First-principles data

When the gas-phase dissociative ionization e⁻ + GaCl2(NEtMe) → GaCl2 + NEtMe⁺ (rearranged) + 2 e⁻ is calculated with ωB97M-V//ωB97X-D3(BJ) (remark: not checked against measurements), the minimum energy thermochemically required for the reaction at 0 K is 8.30 eV.

When dissociative electron attachment to gas-phase GeCl₃(NiPr₂) producing GeCl₃⁻ and NiPr₂ is calculated with r²SCAN-D4//ωB97X-D3(BJ) (remark: not checked against measurements), the minimum energy thermochemically required for the reaction at 0 K is -1.04 eV.

When the gas-phase DEA reaction CClI₃ + e⁻ → CClI₂⁻ + I is calculated with PBE0-D3(BJ)//ωB97X-D3(BJ) (remark: not checked against measurements), the minimum energy thermochemically required for the reaction at 0 K is -0.68 eV.

When the gas-phase dissociative electron attachment e⁻ + TiCpCl3 → TiCpCl2⁻ + Cl is calculated with PBE0-D3(BJ)//ωB97X-D3(BJ) (remark: not checked against measurements), the minimum energy thermochemically required for the reaction at 0 K is 2.11 eV.

We ran r²SCAN-D4//ωB97X-D3(BJ) on the gas-phase DEA reaction C₂F₃ + e⁻ → CF₂C⁻ + F (parent molecule: trifluorovinyl radical) (remark: not checked against measurements) and found that its minimum energy thermochemically required for the reaction at 0 K is 2.34 eV.

We ran CCSD(T)//ωB97X-D3(BJ) on the gas-phase DEA reaction RuH₂F₂ + e⁻ → RuHF₂⁻ + H (remark: not checked against measurements) and found that its minimum energy thermochemically required for the reaction at 0 K is 0.42 eV.

We ran r²SCAN-D4//ωB97X-D3(BJ) on HOCO⁻ formation from CF₃COOH by gas-phase DEA with loss of neutral CF₃ (parent molecule: trifluoroacetic acid) (remark: not checked against measurements) and found that its minimum energy thermochemically required for the reaction at 0 K is 2.31 eV.

We ran ωB97M-V//ωB97X-D3(BJ) on the gas-phase dissociative ionization e⁻ + Si(NH2)(OMe)2 → Si(NH2)(OMe)⁺ + OCH3 + 2 e⁻ (remark: not checked against measurements) and found that its minimum energy thermochemically required for the reaction at 0 K is 10.97 eV.

We ran r²SCAN-D4//ωB97X-D3(BJ) on the gas-phase dissociative ionization e⁻ + GeF4(thf) → GeF4 + THF⁺ + 2 e⁻ (thf: tetrahydrofuran) (remark: not checked against measurements) and found that its minimum energy thermochemically required for the reaction at 0 K is 9.57 eV.

We ran r²SCAN-D4//ωB97X-D3(BJ) on the dissociation of an isolated AlH(PH₃) molecule into Al(PH₃) and H⁻ upon capture of a free electron (remark: not checked against measurements) and found that its minimum energy thermochemically required for the reaction at 0 K is 2.13 eV.

We ran r²SCAN-D4//ωB97X-D3(BJ) on electron-impact ion-pair formation from gas-phase C₆F₁₄ giving rearranged CF₃CF₂CFCF₂CF₂CF₃⁺ and F⁻ (parent molecule: perfluorohexane) (remark: not checked against measurements) and found that its minimum energy thermochemically required for the reaction at 0 K is 10.67 eV.

When the gas-phase dissociative electron attachment e⁻ + As(OMe)2 → As(OMe) + OCH3⁻ is calculated with CCSD(T)//ωB97X-D3(BJ) (remark: not checked against measurements), the minimum energy thermochemically required for the reaction at 0 K is 1.52 eV.

We ran B2GP-PLYP-D3(BJ)//ωB97X-D3(BJ) on the gas-phase dissociative ionization e⁻ + OEt → HCHO + CH3⁺ + 2 e⁻ (parent molecule: ethoxyl radical) (remark: not checked against measurements; a structure keeps a stray imaginary mode) and found that its minimum energy thermochemically required for the reaction at 0 K is 10.24 eV.

When the gas-phase dissociative ionization e⁻ + AlMe2(iPr) → AlMe2⁺ + iPr + 2 e⁻ is calculated with ωB97M-V//ωB97X-D3(BJ) (remark: not checked against measurements), the minimum energy thermochemically required for the reaction at 0 K is 9.14 eV.

When the gas-phase dissociative electron attachment e⁻ + ReO(NMe2) → Re(NMe2)⁻ + O is calculated with r²SCAN-D4//ωB97X-D3(BJ) (remark: not checked against measurements), the minimum energy thermochemically required for the reaction at 0 K is 6.73 eV.

When the gas-phase DEA reaction RuBr(CO)₂ + e⁻ → Ru(CO)₂⁻ + Br is calculated with r²SCAN-D4//ωB97X-D3(BJ) (remark: not checked against measurements), the minimum energy thermochemically required for the reaction at 0 K is 2.09 eV.